First-principles data

formula; symmetry; system; theory; result
Ba5CrN5; C2/m; As substituting for N (site 1 of 3), 1 in every 20 substituted; hybrid DFT (HSE06); substitution energy E_sub -0.7 eV
CuAuSn; F-43m; (110) surface, 8.6 Å film; TM; calculated energy gap 0.0 eV
SrCuGa2Al; I-4m2; (100) surface, 10.5 Å film; MS-B86bl; DOS within ~0.2 eV of EF 0.477 states/eV per atom
AgCu3Au4Sn4(010) surface; C2/m; thickness t = 6.5 Å; DFT (PBEsol); surface energy γ 0.8 J m⁻²
Pt6Cu5Sb(001) surface; Immm; thickness t = 17.8 Å; DFT (r2SCAN); calculated energy gap 0.0 eV
IrPt23Ag8; P4/mmm; -; r²SCAN+SOC; DOS within ~0.4 eV of EF 0.850 states/eV per atom
Sc8C3Se4O; R-3m; Br substituting for Se (site 1 of 2), 1 in every 8 substituted; DFT (r2SCAN); DOS within ~0.4 eV of EF 0.319 states/eV per atom
Ta2NbGe2; P4/mbm; -; SevenNet-0 (machine-learned potential); softest optical mode frequency at q = 0 (negative if unstable) 57.06 cm-1